DFT results

Cu<sub>4</sub>RhSc<sub>5</sub> in P4/mmm, #123
functional: TM
DOS near E<sub>F</sub> (about ±0.2 eV): 0.633 states/eV per atom

CuPt<sub>5</sub>P in P4/mmm, #123, (001)-plane biaxial strain: +1.5%
functional: HSE06
DOS near E<sub>F</sub> (about ±0.2 eV): 0.545 states/eV per atom

Ta<sub>2</sub>CN in P4/mmm, #123
functional: PBEsol
DOS near E<sub>F</sub> (about ±0.2 eV): 0.366 states/eV per atom
Fermi velocity averaged over the Fermi surface: 9.652 10⁵ m/s
relative energy vs. the P3m1 polymorph: -492.7 meV/atom

Cu<sub>6</sub>SiGe in Pmm2, #25
functional: BEEF-vdW
DOS near E<sub>F</sub> (about ±0.2 eV): 0.271 states/eV per atom

SnIn<sub>2</sub>Cu<sub>4</sub>Ca in R-3m, #166, with the lattice vectors of CaPd<sub>4</sub>In<sub>2</sub>Sn
functional: HSE06
DOS near E<sub>F</sub> (about ±0.2 eV): 0.346 states/eV per atom

HfSc2Cu in P4/mmm
functional: PBEsol
DOS near E<sub>F</sub> (about ±0.2 eV): 1.050 states/eV per atom
G<sub>H</sub>: 43.96 GPa
Young's modulus (Voigt–Reuss–Hill average): 112.9 GPa
elastic modulus C<sub>11</sub>: 155.4 GPa
elastic modulus C<sub>12</sub>: 43.25 GPa
elastic modulus C<sub>13</sub>: 67.34 GPa

Al<sub>8</sub>Ir in I4/mmm, #139
functional: LAK
DOS near E<sub>F</sub> (about ±0.2 eV): 0.408 states/eV per atom

Sn<sub>2</sub>Co in I4/mcm, #140
functional: BEEF-vdW
DOS near E<sub>F</sub> (about ±0.2 eV): 0.493 states/eV per atom

ZrVS2 in Pmma, on the lattice of ZrTiS2
functional: r²SCAN
DOS near E<sub>F</sub> (about ±0.2 eV): 0.311 states/eV per atom
spin polarisation of the electronic states near the Fermi level: -9.56 %
largest local spin magnetic moment μ<sub>spin</sub>: 2.085 Bohr magnetons

Co<sub>2</sub>LaB<sub>2</sub> in I4/mmm, #139, -1.5% [001] uniaxial strain
functional: PBEsol
DOS near E<sub>F</sub> (about ±0.2 eV): 0.425 states/eV per atom
strain energy per atom: 1.425 meV/atom
uniaxial stress σ (positive in tension): -2.441 GPa

Pb<sub>3</sub>GeO in Pm-3m, #221
functional: LAK
remark: doubtful
DOS near E<sub>F</sub> (about ±0.2 eV): 0.232 states/eV per atom

GeP in R-3m, on the lattice of SiP
functional: r2SCAN+D3(BJ)
DOS near E<sub>F</sub> (about ±0.2 eV): 0.037 states/eV per atom
G<sub>H</sub>: 40.15 GPa
Young's modulus (Voigt–Reuss–Hill average): 97.44 GPa
elastic modulus C<sub>11</sub>: 192.8 GPa
elastic modulus C<sub>12</sub>: 48.39 GPa
elastic modulus C<sub>13</sub>: 17.92 GPa

Sb<sub>2</sub>AsTe in R-3m, #166
functional: HSE06
remark: doubtful
DOS near E<sub>F</sub> (about ±0.2 eV): 0.564 states/eV per atom
Fermi velocity averaged over the Fermi surface: 10.96 10⁵ m/s

InAg<sub>2</sub>Sc<sub>3</sub> in P4/mmm, #123
functional: r²SCAN
DOS near E<sub>F</sub> (about ±0.2 eV): 0.716 states/eV per atom
G<sub>H</sub>: 36.96 GPa
Young's modulus (Voigt–Reuss–Hill average): 96.61 GPa
elastic modulus C<sub>11</sub>: 113.8 GPa
elastic modulus C<sub>12</sub>: 64.78 GPa
elastic modulus C<sub>13</sub>: 71.91 GPa

Ti5Mn3 in P4/mmm
functional: r²SCAN
DOS near E<sub>F</sub> (about ±0.2 eV): 1.138 states/eV per atom

CdFe<sub>4</sub>Ta in F-43m, #216
functional: AM05
DOS near E<sub>F</sub> (about ±0.2 eV): 0.704 states/eV per atom
spin polarisation of the electronic states near the Fermi level: 15.66 %
largest local spin magnetic moment μ<sub>spin</sub>: 1.816 Bohr magnetons

Co2AlGa2 in P-3m1, on the lattice of Co2AlSi2
functional: r2SCAN+rVV10
DOS near E<sub>F</sub> (about ±0.2 eV): 0.684 states/eV per atom

TaCoRu in P63/mmc
functional: HSE06
DOS near E<sub>F</sub> (about ±0.2 eV): 0.381 states/eV per atom
G<sub>H</sub>: 132.2 GPa
Young's modulus (Voigt–Reuss–Hill average): 344.3 GPa
Poisson's ratio ν<sub>H</sub> in the Hill approximation: 0.302
longitudinal wave speed c<sub>L</sub> in a polycrystal: 5.766 km s⁻¹
isotropic aggregate V<sub>S</sub>: 3.069 km s⁻¹

NiGe in C2/m, #12, (001)-plane biaxial strain: +0.5%
functional: HSE06
DOS near E<sub>F</sub> (about ±0.2 eV): 0.243 states/eV per atom
strain energy per atom: 0.549 meV/atom
average in-plane stress (tensile positive): 1.410 GPa

Pd3Ag2Bi in Cmmm, on the lattice of Pd3Ag2Sn
functional: OFR2
DOS near E<sub>F</sub> (about ±0.2 eV): 0.423 states/eV per atom

Zr6SiSb2 in P-62m
functional: r²SCAN
DOS near E<sub>F</sub> (about ±0.2 eV): 0.371 states/eV per atom
G<sub>H</sub>: 66.02 GPa
Young's modulus (Voigt–Reuss–Hill average): 167.8 GPa
elastic modulus C<sub>11</sub>: 213.0 GPa
elastic modulus C<sub>12</sub>: 92.38 GPa
elastic modulus C<sub>13</sub>: 74.86 GPa

Al<sub>6</sub>AgCoRu<sub>2</sub> in Amm2, #38, P = 5 GPa
functional: r²SCAN
DOS near E<sub>F</sub> (about ±0.2 eV): 0.347 states/eV per atom

Ti<sub>2</sub>NbZr<sub>3</sub>Ge<sub>4</sub> in Amm2, #38, (100)-plane biaxial strain: +1.6%
functional: PBEsol+SOC
DOS near E<sub>F</sub> (about ±0.2 eV): 0.832 states/eV per atom

Ag<sub>3</sub>Ba<sub>2</sub>Se<sub>2</sub>S<sub>2</sub> in I4/mmm, #139
functional: WC
DOS near E<sub>F</sub> (about ±0.2 eV): 0.250 states/eV per atom